Calculated properties

## dangling bond on a Ge atom back-bonded to two Ge and one Si, near the interface between SiO2 and unstrained Si0.25Ge0.75(001), 0.5 Å into the Si0.25Ge0.75 from interface 2, total charge 0, reaction: Ge• + H2O → Ge-OH + H
HISS results
remark: one path at one site in one model; the released atom ends up bonded, not free; an end point may not be fully relaxed; not checked against measurements
initial-state energy relative to the isolated neutral dangling bond and gas-phase H2O: -0.11 eV

## Si_2O≡Si dangling bond near the Si(001)/HfO2 interface, 0.6 Å into the Si from interface 2, the lower (001) face of Si against HfO2, total charge 0, reaction: Si• + H2O → Si-OH + H
r²SCAN results
remark: one path at one site in one model; the released atom ends up bonded, not free; the start was held apart, and is no minimum; the path dips below its start; not checked against measurements
initial-state energy relative to the isolated neutral dangling bond and gas-phase H2O: -0.31 eV

## threefold-coordinated Si with two C and one N neighbours and an unpaired dangling bond, near the nitrided SiO2/4H-SiC(11-20) interface, 0.6 Å into the 4H-SiC from interface 1, total charge 0, reaction: Si• + H2O → Si-OH + H
LC-ωPBE results
remark: one path at one site in one model; the bonds that change differ from those named; the reactants have a lower arrangement; not checked against measurements
initial-state energy relative to the isolated neutral dangling bond and gas-phase H2O: 0.17 eV

## Si dangling bond back-bonded to three Si atoms near the HfSiO4/Si(001) interface, 0.5 Å into the Si from interface 2, the lower (001) face of Si against HfSiO4, total charge 0, reaction: Si• + H2O → Si-OH + H
HSE results
remark: one path at one site in one model; the released atom ends up bonded, not free; an end point may not be fully relaxed; the path dips below its start; not checked against measurements
initial-state energy relative to the isolated neutral dangling bond and gas-phase H2O: -0.02 eV